Computed values

GaAlPAs [P3m1], +3% biaxial strain parallel to (0001), zero out-of-plane strain / BEEF-vdW / electron effective mass 0.07 m_0